compound	system	functional	remark	smallest-magnitude principal component of the carbon-13 HFC tensor [MHz]	A(¹³C) principal value (second largest in magnitude) [MHz]	largest-magnitude principal value of the ¹³C hyperfine tensor [MHz]	core-polarization contribution to the ¹³C isotropic hyperfine coupling constant [MHz]
cubic diamond (C)	substitutional Mg paired with substitutional Si, charge +1, spin 1/2, about Cs symmetry, nucleus: C with 3 C at 1.52 to 1.53 Å and 1 Si at 1.82 Å, 4.18 Å from the atom with the most spin	DFT-HSE06	probably depends on the cell's size	9.94	10.1	40.1	-11.4
4H-SiC	C-site Cl paired with Si-site Ti, 4H polytype, charge +1, spin 1, on the quasi-cubic site of C and the quasi-cubic site of Si, about Cs symmetry, nucleus: C with 4 Si at 1.87 to 1.89 Å, 5.98 Å from the atom with the most spin	DFT-HSE06	the ground state is unsure	13.5	13.6	15.7	-0.09